PBEsol on HSE06 geometries run on β-silicon nitride [P6_3/m], Al–C defect pair (Al_{Si}–C_{Si}), charge 0, spin 1/2, about C1 symmetry, nucleus: C with 3 N at 1.35 to 1.41 Å, part of the defect, 2.58 Å from the atom with the most spin finished: isotropic ¹³C hyperfine coupling a = 0.08 MHz, axial ¹³C hyperfine coupling b (A∥ = a + 2b) = 0.63 MHz, net spin on the atom (in its Voronoi cell) = -0.001 electrons